{"compound": "freestanding (011)-oriented HfO2 thin film 8 cation layers thick, cut from the ferroelectric orthorhombic Pca2_1 phase", "system": "polar axis c, at +1.5% biaxial strain, with 1 × (OH⁻ added on the positive face and H⁺ added on the negative face) per 38 Å² cell", "method": "r²SCAN+rVV10", "remark": "not checked against measurements", "mean bond length in cation layer 1 (counted from the polarization's positive face) [Å]": 2.080, "mean bond length in cation layer 2 (counted from the polarization's positive face) [Å]": 2.140, "mean bond length in cation layer 3 (counted from the polarization's positive face) [Å]": 2.143, "mean bond length in cation layer 4 (counted from the polarization's positive face) [Å]": 2.140, "mean bond length in cation layer 5 (counted from the polarization's positive face) [Å]": 2.138, "mean bond length in cation layer 6 (counted from the polarization's positive face) [Å]": 2.136}
{"compound": "freestanding (111)-oriented Hf0.5Zr0.5O2 thin film 5 cation layers thick, cut from the ferroelectric orthorhombic Pca2_1 phase", "system": "polar axis c, Hf and Zr in alternate planes, with 4 × (O added as a peroxide) on each face per 45 Å² cell", "method": "r²SCAN+rVV10", "remark": "not checked against measurements", "mean bond length in cation layer 1 (counted from the polarization's positive face) [Å]": 2.150, "mean bond length in cation layer 2 (counted from the polarization's positive face) [Å]": 2.122, "mean bond length in cation layer 3 (counted from the polarization's positive face) [Å]": 2.130, "mean bond length in cation layer 4 (counted from the polarization's positive face) [Å]": 2.134, "mean bond length in cation layer 5 (counted from the polarization's positive face) [Å]": 2.138}
{"compound": "free-standing α-Al2O3 in the corundum structure (R-3c, (0001) slab, thickness = 8 cation layers)", "system": "indexed on a 4.8 × 4.8 × 13.0 Å cell, in-plane lattice relaxed, with areas as cut, bare", "method": "r²SCAN+rVV10", "remark": "not checked against measurements", "mean bond length in cation layer 1 (counted from the surface, mean of both faces) [Å]": 1.804, "mean bond length in cation layer 2 (counted from the surface, mean of both faces) [Å]": 1.909, "mean bond length in cation layer 3 (counted from the surface, mean of both faces) [Å]": 1.912, "mean bond length in cation layer 4 (counted from the surface, mean of both faces) [Å]": 1.907}
{"compound": "a free-standing (101) film of 8 cation layers cut from tetragonal (P42/nmc) ZrO2", "system": "indexed on a 3.6 × 3.6 × 5.2 Å cell, with 4 H2O taken up on each face per 45 Å² cell", "method": "r²SCAN+rVV10", "remark": "not checked against measurements", "mean bond length in cation layer 1 (counted from the surface, mean of both faces) [Å]": 2.131, "mean bond length in cation layer 2 (counted from the surface, mean of both faces) [Å]": 2.153, "mean bond length in cation layer 3 (counted from the surface, mean of both faces) [Å]": 2.154, "mean bond length in cation layer 4 (counted from the surface, mean of both faces) [Å]": 2.155}